crystal, symmetry, system, method, remark, result
nevskite (BiSe), -, "point defect Nb(Bi) (site 1 of 3), 1 in 18", r²SCAN+rVV10, doubtful: it includes the strain energy of another functional's geometry, ΔE_sub -0.12 eV
hexagonal Ca₂Au₃Bi, #191, "point defect Ti(Ca) (next to 12 Au and 2 Ca), 1 in 12", DFT (r2SCAN), -, a 9.635 angstrom; unit cell dimension c 3.547 angstrom; average distance from the impurity site to the 14 nearest atoms 3.157 angstrom; relative variation of the volume per atom -1.552 %
monoclinic CdTaNbO₆, #8, -, DFT (PBEsol), -, B0 114 GPa
hexagonal TiPo, #194, "point defect Mn(Ti), 1 in 18", DFT (PBEsol), -, DOS within ~0.4 eV of EF 0.988 states/eV per atom; spin polarization near EF 0.37 %; M_tot per cell 3.37 μB; max. atomic spin moment ms 3.590 μB